Simulation summary

Calculations on a Ga atom (bonded to 4 O; to 5 O without the defect; 3.48 Å from the defect) at an O vacancy holding one H (charge -1; as H on metal; the missing O was bonded to 3 In and 1 Zn; nearest metals In at 2.0 Å, In at 2.1 Å, Zn at 2.4 Å, Zn at 3.2 Å and Zn at 3.2 Å) in non-crystalline In–Ga–Zn oxide with [In]:[Ga]:[Zn] = 2:1:3 with r2SCAN (remark: such values missed their lab check; a learned potential made the glass; it may ionize in a larger cell; metals trap two of the electrons, and in HSE06 such forms are almost never as stable as charge +1; includes a lasting rearrangement of the glass) yield a nuclear quadrupole coupling constant C_Q of ⁷¹Ga of 20.4 MHz and an EFG asymmetry parameter η of 0.43.

With r2SCAN+rVV10, we obtain for Sc-doped, O-deficient tetragonal ZrO2 (P42/nmc) with Sc on 12.5% of cation sites and compensating vacancies on 3.12% of O sites (lattice-matched to the polar phase's (111) plane under +2% biaxial strain, own minimum-energy orientation, cation disorder from a single Zr28Sc4O62 SQS) (remark: this method missed its lab check; the tetragonal cell is distorted, and is tetragonal only on average) an average clamped static dielectric constant of 36.6, a zero-frequency out-of-plane permittivity, strain-clamped, with the fourfold axis roughly 55° from the film normal of 25.5, a smallest principal component of the clamped static dielectric tensor of 21.6, an intermediate principal clamped static permittivity ε^S of 31.2 and a largest eigenvalue of the static dielectric tensor at fixed strain of 56.8.

Calculations on the point defect Mn_{Mg} in rocksalt MgO (charge +2, spin 3/2, about Oh symmetry, nucleus: O with 1 Mn at 1.93 Å and 5 Mg at 2.13 to 2.34 Å, 1.93 Å from the atom with the most spin, mean of 6 alike) with r2SCAN on HSE06 geometries yield a ¹⁷O C_Q of -4.33 MHz and a Voronoi spin population of the atom of 0.018 electrons.

With optB88-vdW//rev-vdW-DF2, we obtain for SiH3SiH2 adsorbed on Si-terminated TaSi2(10-12) precovered with 11.8 Si per nm² (1.53 nm² cell) (remark: the same calculation in rev-vdW-DF2 missed its lab check on clean surfaces) a formation energy w.r.t. SiH4(g) + H2(g) of -0.99 eV.